DFT results

## HCl-induced splitting of GaCl2(H2O)-SbH2 (GaSb model cluster) at its Ga–Sb bond under aqueous conditions, with 3 extra waters treated explicitly, 1 mol L⁻¹ preassembled etchant, metal first coordinates the incoming group
ωB97M-V/SMD//B3LYP-D4 results
remark: this method missed its lab check; the vibrations don't confirm a saddle; includes the metal's uptake of water; the metal may hold too few waters
electronic energy of the third transition state relative to the separated reactants (Ga-Sb breaks): -17.9 kJ/mol

## the aqueous cleavage of the Si-O bond of Si(OSiH3)3-OSiH3 (a cluster model of SiO2) by two HF, 3 further explicit waters, etchant at 1 mol/L, its parts already together, associative path
ωB97M-V/SMD//B3LYP-D4 results
remark: this method missed its lab check
electronic energy of the third transition state relative to the separated reactants (Si-O breaks): -24.7 kJ/mol
electronic energy of the product complex relative to the separated reactants: -41.7 kJ/mol

## the aqueous oxidation of the Ga-P bond of GaCl2(H2O)-PH2 (a cluster model of GaP) by H2O2, 3 further explicit waters, etchant at 1 mol/L, multistep oxidation
ωB97M-V/SMD//B3LYP-D4 results
remark: this method missed its lab check; probably too high, as this functional overestimates saddles with a long O-O bond; includes the metal's uptake of water; the metal may hold too few waters
electronic energy of the third transition state relative to the separated reactants (P-O forms, Ga-P breaks, O-O breaks and H transfer): 51.2 kJ/mol